| Compound | Space group | Case | Theory | Remark | Result |
|---|---|---|---|---|---|
| Si | - | defect pair of the Si self-interstitial and a substitutional Sb impurity | HSE06 | the host may rearrange around Sb_Si–Si_i(-1) | E_bind (positive if bound) for EF at the CBM 0.59 eV |
| SnCa6O8 | Fm-3m | Ca vacancy defect, growth conditions giving the lowest defect formation energy | r²SCAN with HSE06 band edges | further charges may be stable | defect formation energy of the -2 charge state for EF at the valence band edge 6.76 eV |
| beta-Ga2O3 | C2/m | S on O's site next to S on O's site | HSE06 | - | (2+/0) level relative to the valence band maximum 2.11 eV; (2+/0) level's depth below the conduction band minimum 2.07 eV |
| Ga4ZnAs4S | R3m | S vacancy defect | r²SCAN with HSE06 band edges | - | full width at half maximum of the emission band at 300 K for electron capture at charge +2 0.42 eV |
| HgCdTe2 | P3m1 | Li on Hg's site, in the growth that favours it most | r²SCAN+rVV10 with HSE06 band edges | - | defect formation energy of the +1 charge state for EF at the valence band edge 0.95 eV; defect formation energy of the 0 charge state for EF at the valence band edge 0.60 eV; defect formation energy of the -1 charge state for EF at the valence band edge 0.65 eV |
| α-Ga4GeO8 | - | Cr replacing Ga, Wyck. 4i, x/a = 0.24, y/b = 0, z/c = 0.64 | r²SCAN with HSE06 band edges | further charges may be stable | number of unpaired spins in charge state +1 2; number of unpaired spins in charge state 0 3 |
| α-KHF2 | - | F self-interstitial, growth conditions giving the lowest defect formation energy | r²SCAN with HSE06 band edges | - | defect formation energy of the +1 charge state for EF at the valence band edge 0.41 eV; defect formation energy of the 0 charge state for EF at the valence band edge 1.62 eV; defect formation energy of the -1 charge state for EF at the valence band edge 5.08 eV |
| In2Bi4S9 | P-3c1 | (0001) surface, outermost layer Bi, subsurface 3 S and In | r²SCAN+rVV10 | - | surface energy per unit area 0.39 J/m2 |
| ScAs3S6 | P2_1/m | (001) surface, outermost layer S (out of AsS2), subsurface AsS (out of AsS2) and As | r²SCAN+rVV10 | - | surface energy per unit area 0.22 J/m2 |
| Sn6Mn6Hf | P6/mmm | neutral Hf vacancy defect, Hf-rich conditions | r²SCAN | - | defect formation enthalpy ΔHf 1.68 eV |
| V0.75Ir0.25O2 | Pmma | random alloy | r²SCAN+U | The cell didn't keep the structure that is given, since the atoms of one kind of site moved 0.10 Å together, so its values are those of a distorted form | average volume per atom 10.1 Å³/atom |
| AlFe4VSi2 | R-3m | (10-11) surface, outermost layer a half layer of Al, subsurface Fe | r²SCAN | - | surface energy per unit area 3.37 J/m2 |
| Hg2Sn3S8 | C2/m | - | r²SCAN+rVV10 | - | area-normalized exfoliation energy 22.7 meV/Å^2; E_exfoliation 86 meV per atom; single-layer ionisation potential 6.36 eV |
| Ag2Zn0.75Fe0.25SiS4 | Pc | random solid solution | r²SCAN | - | ⟨dNN(Zn–S)⟩ 2.34 Å; ⟨dNN(Fe–S)⟩ 2.33 Å |
| AlTi4C3 | P6_3/mmc | (10-11) surface, outermost layer Al, subsurface Ti, Ti, C, TiC, Al, C, Ti, Ti, Ti (out of TiC), Ti, C, C, C and TiC | r²SCAN | - | E_vac − EF 3.96 eV |
| CdCu2GeTe3S | Cm | In replacing Cd | HSE06 | - | (+/0) level relative to the valence band maximum 0.74 eV; (+/0) level's depth below the conduction band minimum 0.02 eV |
| Ba(BF4)3 | P63/m | (10-10) surface, ending in F (out of 3 F) over F | r²SCAN | The work function lies outside the usual range, so it may be wrong | E_vac − EF 9.40 eV |
| GaCuBa | P-1 | - | r²SCAN+rVV10 | - | saturation magnetization 0.048 T; spin polarization at the Fermi level -4 % |
| Zn3TeSe2 | Cc | Al on Zn's site, site 4a at 0 0.08 0 | r²SCAN+rVV10 with HSE06 band edges | - | (+/0) level relative to the valence band maximum 2.25 eV; (+/0) level's depth below the conduction band minimum 0.02 eV |
| cubic ZrO2 | - | (211) surface, outermost layer O (out of ZrO2), subsurface ZrO (out of ZrO2) and ZrO2 | r²SCAN | - | occupied surface-state level above the bulk VBM 0.73 eV; mean tensile surface stress (τ11 + τ22)/2 4.4 N/m |
| diamond (C) | - | defect pair of a single vacancy and a substitutional B impurity | r²SCAN | - | (+/0) level relative to the valence band maximum 0.47 eV; (0/-) level relative to the valence band maximum 1.38 eV; (-/2-) level relative to the valence band maximum 3.77 eV |
| RbLiF2 | C2/c | (001) surface, ending in Rb over F | r²SCAN | - | shift of the outer Rb atoms toward the vacuum, relative to the slab midplane -0.11 Å |
| In8Mg | I4/mmm | (100) surface, outermost layer a half layer of MgIn2, subsurface 3 In | r²SCAN | - | mean tensile surface stress (τ11 + τ22)/2 0.7 N/m |
| GaInMgF6 | P312 | (2-1-14) surface, outermost layer GaInMgF6, subsurface GaInMgF6 | r²SCAN | - | surface energy per unit area 0.29 J/m2 |
| Ca4GeP4 | P42/nmc | O on P's site, in the growth that favours it most | r²SCAN with HSE06 band edges | - | midgap formation energy 1.47 eV |
| Sn2Zn2As3N | C2 | C replacing N | HSE06 | - | (0/-) level relative to the valence band maximum 0.01 eV; (0/-) level's depth below the conduction band minimum 0.27 eV |
| α-quartz SiO2 | P3221 | Zr on Si's site next to interstitial Li | PBE0 | the host may rearrange around Zr_Si–Li_i(-1); the host may rearrange around Li_i(-1) | E_bind (positive if bound) for Zr_Si[0] + Li_i[-] → (Zr_Si–Li_i)[-] 1.20 eV |
| TaRhGe | Pnma | (001) surface, ending in Rh over Ge | r²SCAN | - | surface energy per unit area 2.35 J/m2 |
| AlCd2AgTe4 | I-42m | (101) surface, outermost layer a half layer of Ag, subsurface Te, from the bulk band edges | HSE06 | - | electron affinity 3.84 eV |
| orthorhombic SnSe | Pnma | (011) surface, outermost layer Sn, subsurface Se | r²SCAN+rVV10 | - | calculated surface gap 0.87 eV |
| CaSi2 | I41/amd | (101) surface, ending in Ca over Si | r²SCAN | - | E_vac − EF 2.72 eV |
| cubic SrSnO3 | Pm-3m | (210) surface, ending in half a plane of SrO over SnO2, from the bulk band edges | HSE06 | - | electron affinity 2.63 eV |